{"compound": "Al5CuPt6", "space_group": "Immm, orthorhombic", "method": "r2SCAN", "plasma frequency [eV]": 5.43, "rms Fermi velocity [×10⁵ m/s]": 7.96, "resistivity times mean free path [×10⁻¹⁶ Ω m²]": 14.8, "lowest plasma frequency [eV]": 4.75, "highest plasma frequency [eV]": 6.24, "resistivity times mean free path along best axis [×10⁻¹⁶ Ω m²]": 11.5}
{"compound": "NiCoBaP2", "space_group": "I-4m2, tetragonal", "method": "r2SCAN", "plasma frequency [eV]": 3.31, "rms Fermi velocity [×10⁵ m/s]": 3.48, "resistivity times mean free path [×10⁻¹⁶ Ω m²]": 16.9, "lowest plasma frequency [eV]": 2.73, "highest plasma frequency [eV]": 3.57, "resistivity times mean free path along best axis [×10⁻¹⁶ Ω m²]": 14.3}
{"compound": "YNi2Ga3", "space_group": "Cmcm", "method": "r2SCAN", "plasma frequency [eV]": 3.81, "rms Fermi velocity [×10⁵ m/s]": 4.39, "resistivity times mean free path [×10⁻¹⁶ Ω m²]": 16.3, "lowest plasma frequency [eV]": 3.22, "highest plasma frequency [eV]": 4.17, "resistivity times mean free path along best axis [×10⁻¹⁶ Ω m²]": 13.6}
{"compound": "AlZnAu2Cu", "space_group": "P2_1/m, monoclinic", "method": "r2SCAN", "plasma frequency [eV]": 6.16, "rms Fermi velocity [×10⁵ m/s]": 10.8, "resistivity times mean free path [×10⁻¹⁶ Ω m²]": 14.5, "lowest plasma frequency [eV]": 5.04, "highest plasma frequency [eV]": 6.75, "resistivity times mean free path along best axis [×10⁻¹⁶ Ω m²]": 11.9}
{"compound": "Rh2SrSi", "space_group": "P6_3/mmc, hexagonal", "method": "r2SCAN", "plasma frequency [eV]": 3.19, "rms Fermi velocity [×10⁵ m/s]": 4.33, "resistivity times mean free path [×10⁻¹⁶ Ω m²]": 22.6, "lowest plasma frequency [eV]": 2.58, "highest plasma frequency [eV]": 4.15, "resistivity times mean free path along best axis [×10⁻¹⁶ Ω m²]": 13.9}
{"compound": "GaNi9Ta2", "space_group": "P4/mmm, tetragonal", "method": "r2SCAN", "plasma frequency [eV]": 2.03, "rms Fermi velocity [×10⁵ m/s]": 1.82, "resistivity times mean free path [×10⁻¹⁶ Ω m²]": 24.4, "lowest plasma frequency [eV]": 1.36, "highest plasma frequency [eV]": 2.30, "resistivity times mean free path along best axis [×10⁻¹⁶ Ω m²]": 19.2}
{"compound": "RhNiZnO4", "space_group": "Imma, orthorhombic", "method": "r2SCAN+U", "plasma frequency [eV]": 1.37, "rms Fermi velocity [×10⁵ m/s]": 1.41, "resistivity times mean free path [×10⁻¹⁶ Ω m²]": 40.0, "lowest plasma frequency [eV]": 1.29, "highest plasma frequency [eV]": 1.50, "resistivity times mean free path along best axis [×10⁻¹⁶ Ω m²]": 37.2}
{"compound": "Al6NbTa", "space_group": "P4/mmm, tetragonal", "method": "r2SCAN", "plasma frequency [eV]": 1.71, "rms Fermi velocity [×10⁵ m/s]": 3.28, "resistivity times mean free path [×10⁻¹⁶ Ω m²]": 69.1, "lowest plasma frequency [eV]": 1.64, "highest plasma frequency [eV]": 1.83, "resistivity times mean free path along best axis [×10⁻¹⁶ Ω m²]": 57.1}
{"compound": "Zn4Pd2Ni", "space_group": "I4/mmm, tetragonal", "method": "r2SCAN", "plasma frequency [eV]": 6.58, "rms Fermi velocity [×10⁵ m/s]": 8.09, "resistivity times mean free path [×10⁻¹⁶ Ω m²]": 9.57, "lowest plasma frequency [eV]": 6.21, "highest plasma frequency [eV]": 7.27, "resistivity times mean free path along best axis [×10⁻¹⁶ Ω m²]": 8.24}
{"compound": "Au5Ca4Si2", "space_group": "P2/m, monoclinic", "method": "r2SCAN", "plasma frequency [eV]": 3.67, "rms Fermi velocity [×10⁵ m/s]": 5.53, "resistivity times mean free path [×10⁻¹⁶ Ω m²]": 22.1, "lowest plasma frequency [eV]": 3.17, "highest plasma frequency [eV]": 4.00, "resistivity times mean free path along best axis [×10⁻¹⁶ Ω m²]": 20.0}
{"compound": "AgMg3Ba2", "space_group": "R-3m, rhombohedral", "method": "r2SCAN", "plasma frequency [eV]": 3.27, "rms Fermi velocity [×10⁵ m/s]": 3.73, "resistivity times mean free path [×10⁻¹⁶ Ω m²]": 19.1, "lowest plasma frequency [eV]": 3.16, "highest plasma frequency [eV]": 3.48, "resistivity times mean free path along best axis [×10⁻¹⁶ Ω m²]": 16.5}
{"compound": "Hf5S8", "space_group": "R-3m, rhombohedral", "method": "r2SCAN", "plasma frequency [eV]": 4.03, "rms Fermi velocity [×10⁵ m/s]": 6.83, "resistivity times mean free path [×10⁻¹⁶ Ω m²]": 21.8, "lowest plasma frequency [eV]": 3.79, "highest plasma frequency [eV]": 4.14, "resistivity times mean free path along best axis [×10⁻¹⁶ Ω m²]": 20.7}
{"compound": "Zn2Ru12P7", "space_group": "P-6, hexagonal", "method": "r2SCAN", "plasma frequency [eV]": 0.81, "rms Fermi velocity [×10⁵ m/s]": 1.01, "resistivity times mean free path [×10⁻¹⁶ Ω m²]": 87.1, "lowest plasma frequency [eV]": 0.49, "highest plasma frequency [eV]": 1.21, "resistivity times mean free path along best axis [×10⁻¹⁶ Ω m²]": 41.1}
{"compound": "ZnAg3Pd4", "space_group": "I4/mmm, tetragonal", "method": "r2SCAN", "plasma frequency [eV]": 5.54, "rms Fermi velocity [×10⁵ m/s]": 9.34, "resistivity times mean free path [×10⁻¹⁶ Ω m²]": 15.5, "lowest plasma frequency [eV]": 5.36, "highest plasma frequency [eV]": 5.62, "resistivity times mean free path along best axis [×10⁻¹⁶ Ω m²]": 15.2}
{"compound": "Ir2Sr2Si2B", "space_group": "C2/m, monoclinic", "method": "r2SCAN", "plasma frequency [eV]": 3.32, "rms Fermi velocity [×10⁵ m/s]": 5.30, "resistivity times mean free path [×10⁻¹⁶ Ω m²]": 25.1, "lowest plasma frequency [eV]": 1.96, "highest plasma frequency [eV]": 4.67, "resistivity times mean free path along best axis [×10⁻¹⁶ Ω m²]": 13.4}
{"compound": "Pt2SrAs2", "space_group": "P4/nmm, tetragonal", "method": "r2SCAN", "plasma frequency [eV]": 4.17, "rms Fermi velocity [×10⁵ m/s]": 4.60, "resistivity times mean free path [×10⁻¹⁶ Ω m²]": 15.9, "lowest plasma frequency [eV]": 2.39, "highest plasma frequency [eV]": 4.82, "resistivity times mean free path along best axis [×10⁻¹⁶ Ω m²]": 12.0}
{"compound": "Ti3PN", "space_group": "Cmcm, orthorhombic", "method": "r2SCAN", "plasma frequency [eV]": 3.04, "rms Fermi velocity [×10⁵ m/s]": 3.33, "resistivity times mean free path [×10⁻¹⁶ Ω m²]": 19.4, "lowest plasma frequency [eV]": 2.23, "highest plasma frequency [eV]": 3.49, "resistivity times mean free path along best axis [×10⁻¹⁶ Ω m²]": 14.6}
{"compound": "Al4NiMg", "space_group": "Cmcm, orthorhombic", "method": "r2SCAN", "plasma frequency [eV]": 5.93, "rms Fermi velocity [×10⁵ m/s]": 8.59, "resistivity times mean free path [×10⁻¹⁶ Ω m²]": 12.9, "lowest plasma frequency [eV]": 4.30, "highest plasma frequency [eV]": 7.09, "resistivity times mean free path along best axis [×10⁻¹⁶ Ω m²]": 9.34}
{"compound": "Ir2FeHf3", "space_group": "Cmmm, orthorhombic", "method": "r2SCAN", "plasma frequency [eV]": 4.41, "rms Fermi velocity [×10⁵ m/s]": 4.67, "resistivity times mean free path [×10⁻¹⁶ Ω m²]": 12.9, "lowest plasma frequency [eV]": 4.28, "highest plasma frequency [eV]": 4.66, "resistivity times mean free path along best axis [×10⁻¹⁶ Ω m²]": 11.5}
{"compound": "Ir6NbTa", "space_group": "P4/mmm, tetragonal", "method": "r2SCAN", "plasma frequency [eV]": 5.24, "rms Fermi velocity [×10⁵ m/s]": 7.37, "resistivity times mean free path [×10⁻¹⁶ Ω m²]": 14.2, "lowest plasma frequency [eV]": 5.19, "highest plasma frequency [eV]": 5.33, "resistivity times mean free path along best axis [×10⁻¹⁶ Ω m²]": 13.8}
{"compound": "Ca3Pd4Ge4", "space_group": "Immm", "method": "r2SCAN", "plasma frequency [eV]": 4.23, "rms Fermi velocity [×10⁵ m/s]": 5.85, "resistivity times mean free path [×10⁻¹⁶ Ω m²]": 16.8, "lowest plasma frequency [eV]": 3.03, "highest plasma frequency [eV]": 4.98, "resistivity times mean free path along best axis [×10⁻¹⁶ Ω m²]": 12.4}
{"compound": "Sn2Cu4S5", "space_group": "R-3m, rhombohedral", "method": "r2SCAN", "plasma frequency [eV]": 2.56, "rms Fermi velocity [×10⁵ m/s]": 3.10, "resistivity times mean free path [×10⁻¹⁶ Ω m²]": 24.5, "lowest plasma frequency [eV]": 1.82, "highest plasma frequency [eV]": 2.86, "resistivity times mean free path along best axis [×10⁻¹⁶ Ω m²]": 19.8}
{"compound": "Mn6Co5Rh", "space_group": "Immm", "method": "r2SCAN", "plasma frequency [eV]": 4.45, "rms Fermi velocity [×10⁵ m/s]": 3.47, "resistivity times mean free path [×10⁻¹⁶ Ω m²]": 9.57, "lowest plasma frequency [eV]": 4.34, "highest plasma frequency [eV]": 4.54, "resistivity times mean free path along best axis [×10⁻¹⁶ Ω m²]": 9.31}
{"compound": "Rh19Y5P12", "space_group": "P-62m, hexagonal", "method": "r2SCAN", "plasma frequency [eV]": 1.49, "rms Fermi velocity [×10⁵ m/s]": 1.33, "resistivity times mean free path [×10⁻¹⁶ Ω m²]": 32.4, "lowest plasma frequency [eV]": 0.89, "highest plasma frequency [eV]": 2.26, "resistivity times mean free path along best axis [×10⁻¹⁶ Ω m²]": 14.3}